Calculations on the Ar + La system (two neutral atoms in free space) (energies in the center-of-mass system, classical scattering by the repulsive branch of the lowest state identified) with scalar-relativistic r²SCAN (remark: not checked against measurements) yield a diffusion cross-section Q⁽¹⁾ at E = 100 eV of 4.93 Å², a diffusion cross-section Q⁽¹⁾ at E = 300 eV of 2.90 Å², a diffusion cross-section Q⁽¹⁾ at E = 1000 eV of 1.43 Å² and a diffusion cross-section Q⁽¹⁾ at E = 3000 eV of 0.702 Å².
Calculations on Al(CH3CH(CH2)CH3)3Cl* → Al(CH3CH(CH2)CH3)3* + Cl* on the Al-terminated γ-TiAl(110) surface with r²SCAN+rVV10//rev-vdW-DF2 (remark: the same calculation in rev-vdW-DF2 missed its lab check; the slab's lower magnetic state isn't used) yield an Ea from the adsorbed reactant of 0.80 eV.